First-principles data

compound  space group  system  method  remark  result
supported Cu_4 cluster on 1L PtSe2 (1T polytype)  -  lowest-energy isomer identified, without surface reaction  rev-vdW-DF2  the same calculation in r2SCAN+rVV10 missed its lab check; rests on an intact structure that is metastable against reacting with the surface  energy required to detach a single atom from the cluster onto the bare surface as an isolated adatom 0.81 eV
Zr(OEt)4 adsorbed on bare Cu(111)  -  molecular adsorption, coverage 0.67 nm⁻²  rev-vdW-DF2  -  min. d(Zr–Cu), adsorbate Zr to surface Cu 2.98 Å
non-crystalline HfSiO4  -  one Ar atom, closest guest–host pair Ar···O at 2.58 Å, in one cell's bottleneck, bounded by a ring of 3 Hf, 4 Si and 7 O and centred 1.53 Å from the nearest atom of the glass without the guest  rev-vdW-DF2 on r2SCAN+rVV10 geometries  not checked against measurements; a learned potential made the glass  permeation barrier (highest point on the lowest-barrier path through the glass, relative to the free gas) 2.28 eV; migration energy Em (deepest site to the peak of the lowest-barrier path across the glass) 2.45 eV
monoclinic gallia  -  nitrogen in an interstitial position, M_tot = 1 μ_B at q = +4, M_tot = 0 μ_B at q = +3  DD-r2SCAN  the same atoms are lower as another defect; the host also self-traps holes; such barriers missed their lab check, and real ones can be far lower  classical hole trapping barrier from configuration-coordinate potential energy curves, defect charge +3 before capture 0.08 eV; Marcus-theory energy barrier to hole capture, initial charge +3 0.09 eV
rock-salt MgO with 1 Be for Mg in 16 formula units  -  (001) film at +2% biaxial strain, space group Cm, pseudocubic axes a ≤ b  PBEsol on r2SCAN+rVV10 geometries  not checked against measurements  mean Born dynamical charge of magnesium in the a direction 1.98 e; average Z*bb(Mg) 1.98 e; mean cc component of the Born effective charge tensor of Mg 1.95 e; mean Born dynamical charge of beryllium in the a direction 1.97 e; average Z*bb(Be) 1.97 e; mean cc component of the Born effective charge tensor of Be 2.06 e
Si0.5Ge0.5(100)(2×1) with two Cl per dimer (one on each atom)  -  etch step (*Ge)2(*SiCl)GeCl + HCl(g) → (*Ge)2GeCl2 + *SiHCl (HCl breaking the Ge-Si dimer bond), scission of the 2.47 Å bond at the Ge center initially coordinated by one Cl (2.16 Å), two Ge (2.44, 2.45 Å) and one Si (2.47 Å), 1.22 nm² cell  r2SCAN+rVV10  one random arrangement of the alloy  new Ge-Cl bond length in the product 2.17 Å; new Si-H bond length in the product 1.49 Å
RuAl(110) with 1.0 Cl per nm² on the terrace  -  etch step *AlCl + *Cl → AlCl2(g) (the Al is an adatom, and takes Cl from the terrace), 1.00 nm^2 surface supercell  r2SCAN+rVV10  r2SCAN+rVV10's magnetism here may be an artefact  ZPE correction to Ea -0.01 eV
tetragonal (P42/nmc) Hf0.5Zr0.5O2 with La on 6.25% of the cation sites and compensating vacancies on 1.56% of the O sites  -  clamped to the polar phase's (111) plane at -1% biaxial strain, in its own lowest orientation, one quasi-random Hf15Zr15La2O63 cell  r2SCAN+rVV10  not checked against measurements; the tetragonal cell is distorted, and is tetragonal only on average  calculated bandgap energy (counting any defect levels) 4.51 eV
δ-ZnCl2(100) surface  -  reaction Zn(OCH3)* + Cl* → Zn vacancy + ZnCl(OCH3)(g) at a top Zn atom (originally bonded to 4 Cl), 1.82 nm^2 surface supercell  RPBE//r2SCAN+rVV10  not checked against measurements  etch product desorption energy 1.43 eV
Ru-on-Ru(0001) thermal ALD (CpRu(CO)2Et → NH3 → H2)  -  doses: 10 Pa for 2 s then 100 Pa for 10 s then 100 Pa for 10 s, with 5 s purges  a mean-field microkinetic model on rev-vdW-DF2 (worse than guessing on published processes)  this model missed its lab check; the model has no sink for the precursor's carbon, so any that stays limits growth; no growth of Ru, with solid C favoured; that may be false, as this functional puts deposition too far uphill  net per-cycle Ru growth at 100 °C 0.00 atoms/nm²; net per-cycle Ru growth at 200 °C 0.00 atoms/nm²; net per-cycle Ru growth at 300 °C 0.00 atoms/nm²
amorphous InGaZnO4 (cooled at 270 K/ps)  -  O atom (bonded to 1 Ga and 2 Zn; 3.47 Å from the defect) at interstitial H (charge +1; as a hydroxyl; nearest metals Ga at 2.3 Å, Zn at 2.5 Å, Zn at 2.6 Å, Ga at 2.6 Å and Zn at 2.8 Å)  HSE06 on r2SCAN geometries  such values missed their lab check; a learned potential made the glass; includes a lasting rearrangement of the glass  ¹⁷O quadrupolar coupling constant C_Q 4.41 MHz
Na2Tl  No. 20  r²SCAN geometry, a < c < b setting  r2SCAN + Boltzmann transport with a constant relaxation time  this method missed its lab check on Hall coefficients for a constant mean free path; its Fermi surface is small, so slight doping could change this greatly  ordinary Hall coefficient for B ∥ a and ωcτ ≪ 1 at 295 K (RH < 0 for electrons) -59.6 ×10⁻¹⁰ m³/C; ordinary Hall effect (OHE) coefficient in a weak b-axis magnetic field at 295 K (negative for electrons) -148 ×10⁻¹⁰ m³/C; RH (ordinary, B → 0, B ∥ c, T = 295 K, negative if electron-like) -200 ×10⁻¹⁰ m³/C; ordinary RH at 295 K (low-field limit, directional average, negative if electron-like) -136 ×10⁻¹⁰ m³/C
a-InGaO (In:Ga = 1:2)  -  O atom (neighbours Ga at 1.86 Å (which has 3 O), Ga at 1.89 Å (4 O), In at 2.20 Å (6 O); 3.07 Å from the defect) at an O vacancy (charge +1; the missing O was bonded to 4 Ga; nearest metals Ga at 1.9 Å, Ga at 2.3 Å, Ga at 2.3 Å, Ga at 2.4 Å and Ga at 3.2 Å)  LAK on r2SCAN geometries  a learned potential made the glass; this form is never the stable one in HSE06  s contribution to the local spin moment in the PAW sphere 0.004 electrons; p-projected spin density integrated over the atomic PAW sphere 0.064 electrons
TiFCl3⁺ → TiCl3⁺ + F (gas phase)  -  -  ωB97M-V//ωB97X-D3(BJ)  not checked against measurements  0 K dissociation energy 2.99 eV
a shorted capacitor of wurtzite Al0.86Sc0.14N (0001) between Mo(111) electrodes  -  8 cation planes thick, ordered alloy with zigzag chains of the rarer cation, bcc Mo strained to fit the film, abrupt single-domain model  RPBE on r2SCAN+rVV10 geometries  the same calculation in HSE06 missed its lab check; the electrode is strained by up to 5.8%  electron barrier height for polarization directed away from the interface 1.53 eV; EC − EF at the interface that the polarisation points towards 1.29 eV; φBp at the interface where P points from the electrode into the film 1.98 eV; hole barrier Φh at the interface with positive bound polarization charge 2.22 eV
hydroxylated monoclinic HfO2(001), with 7.6 bridging OH per nm²  -  reaction O-H* + ZrCp(NMe2)3 → O-Zr(C5H5)(NMe2)2* + HNMe2 (first ligand exchange), 1.06 nm² cell  rev-vdW-DF2//r2SCAN+rVV10  r2SCAN+rVV10 missed its lab check on barriers; a lower path may exist; crowded by its periodic images; includes a rearrangement after desorption  overall reaction barrier, maximum energy rise from any state to a subsequent state, including product desorption 0.11 eV
Si–Si bond scission by HF2⁻ in water for the silicon model cluster Si(OH)3–SiH3  -  no further explicit waters, etchant at 1 mol/L, associative path  r2SCAN-D4/SMD//B3LYP-D4  this method missed its lab check; B3LYP-D4 and ωB97M-V disagree, so the saddle may be misplaced; with so few waters the separated reactants lie too high, so the etchant seems too reactive  Gibbs free energy barrier at 25 °C (largest rise from the reactants or any preceding minimum) 51.6 kJ mol⁻¹; lg(k/s⁻¹) per bond from Eyring theory at 25 °C and c(etchant) = 1 mol/L 3.7
non-crystalline SiO2  -  reaction Si-O + NH3 → Si-NH2 + H-O of one molecule with one Si-O bond, one typical bond, r = 1.63 Å, θ(Si–O–Si) = 125°, nearest neighbors of attacked Si: 4 O, of leaving O: 2 Si  r2SCAN on r2SCAN+rVV10 geometries  barely checked against measurements; a learned potential made the glass; probably about 0.2 eV too low, to judge by coupled cluster on molecules  transition state energy ETS (referenced to the free gas and pristine glass) 2.02 eV; activation energy relative to the molecule's lowest-energy state next to the bond 2.09 eV
the gas-phase reaction Al(CH3CH(CH3)O)(CH3)2 → AlH(CH3)2 + CH3C(CH3)O  -  -  transition-state theory on CCSD(T)//PBE0-D3(BJ) with Lindemann falloff  the same calculation in ωB97M-V missed its lab check on main-group rates; the saddle lies below the separated products  log10 of the first-order rate constant in s⁻¹ at 300 °C under 100 Pa of N2 -0.3
Ta(NMe2)5 adsorbed on bare Ge(100), with buckled dimers (p(2×2))  -  molecular adsorption, coverage 0.78 nm⁻²  r2SCAN+rVV10  this method missed its lab check; partly dissociated, with a bond stretched by over 18%; at best metastable, as a reacted form is lower in r2SCAN+rVV10  adsorption energy, defined as E(adsorbate/surface) − E(surface) − E(free adsorbate) -1.50 eV
a free-standing (100) film of 8 cation layers cut from tetragonal (P42/nmc) Hf0.5Zr0.5O2  -  indexed on a 3.6 × 3.6 × 5.2 Å cell, Hf and Zr in alternate planes, at -1.5% biaxial strain, bare  LDA on r2SCAN+rVV10 geometries  not checked against measurements  bulk energy difference ΔE (equally strained parent crystal minus unstrained monoclinic P21/c) 75.4 meV per cation
a-SiO2 (1 OH per 6 Si, Si36O75H6 supercell)  -  reaction Si-OH + NH3 → Si-NH2 + H2O of one molecule with one Si-OH bond, at one Si–O–H site with a 114° angle, chosen for a low-energy product, scissile bond 1.62 Å, 4 O on the attacked Si, 1 H and 1 Si on the leaving O  r2SCAN+rVV10  the glass is a bond-switching model  calculated Eg(Γ) before the molecule arrives 6.12 eV; calculated Γ–Γ gap of the periodic cell at the reactant-complex geometry 5.62 eV; calculated Eg(Γ) of the product cell 5.64 eV
monoclinic HfO2(010) slab contacted on both sides by TiN(001)  -  N atom (bonded to 5 Ti at 2.06 to 2.15 Å and 1 Y at 2.87 Å; bonded to the added Y; in the electrode's outer plane) at Y on Hf's site (2.8 Å into the monoclinic HfO2(010) from the electrode's outer plane) in a stack  LAK ΔSCF on r2SCAN geometries  atoms' shifts narrowly missed their lab check; one small model of the interface; the stack has a lower, rebuilt form  XPS binding-energy shift of N 1s from the same atom's defect-free value -0.01 eV
interstitial O in amorphous In-Ga-Zn oxide (In:Ga:Zn = 4:2:3)  -  at a site where it rests at charge 0 as a peroxide ion, with O bonded to Ga at 1.92 Å, Zn at 2.08 Å, and O bonded to Zn at 1.94 Å, Zn at 1.99 Å  HSE06 (relaxed in HSE06)  a learned potential made the glass; not checked against measurements, and a related check on crystals missed; one site in one model  (0/-1) CTL below the CBM 0.43 eV; (-1/-2) CTL below the CBM 1.26 eV; (0/-2) CTL above the VBM 1.45 eV; (0/-1) CTL above the VBM 1.86 eV; (-1/-2) CTL above the VBM 1.04 eV